Computed values

We ran HSE06 ΔSCF on r2SCAN+rVV10 geometries on a Cl atom (in BCl2; bonded to B; one of 2 alike) of reacted BCl3 (split into CH3BCl2 (with CH3 from the slab, with no bond to the surface) and Cl (on Si)) on silylated SiO$_{2}$ (α-cristobalite, (101) face) with 2.4 –OSi(CH₃)₃ and 2.4 residual OH per nm² (adsorption density 0.61 nm⁻²) (remark: its lab check passed, but had no case like this; one of several forms of this termination; other products may be lower) and found that its binding energy E$_{b}$ of the chlorine 2p3/2 level with respect to the vacuum level of the surface without adsorbates (calibrated to one measured line) is 205.08 eV.
When a Cl atom (bonded to O of the surface) of reacted Cl2 (split into Cl (on O) and Cl (on Al)) on bare α-Al2O3(0001) (coverage 0.73 per nm²) is calculated with PBEsol ΔSCF on r2SCAN+rVV10 geometries (remark: its lab check passed, but had no case like this; other products may be lower; less sure, as electrons probably drifted into a level that the hole pulls down), the binding energy E$_{b}$ of the chlorine 2p3/2 level with respect to the vacuum level of the surface without adsorbates (calibrated to one measured line) is 205.13 eV.